Computed values

At the HSE06 level, Ca2PaN3 in C2/m shows a theoretical Eg^dir of 3.04 eV and a theoretical band gap including spin-orbit coupling of 2.59 eV.

At the r²SCAN level, Y8Rh3Pd21 in P4/mmm shows a modulus of rigidity of 58 GPa and a tensile modulus of 153 GPa.

At the r2SCAN+U, scaled to measurement level, double perovskite Ca2AlTaO6 (ion: Mn2+, site: Ca) shows a r²SCAN+U emission energy Eem of Mn²⁺ of 2.03 eV.

At the the study of adsorption in BEEF-vdW (on RPBE's structures) level, Ni7Pt2B8(001) surface in C2/m (slab: large) shows a standard deviation of the hydrogen adsorption energy over the BEEF-vdW ensemble of 0.09 eV, a standard deviation of the sulfur adsorption energy over the BEEF-vdW ensemble of 0.15 eV and a Bayesian error estimate (BEEF-vdW) for the difference in hydrogen and sulfur adsorption energies of 0.08 eV.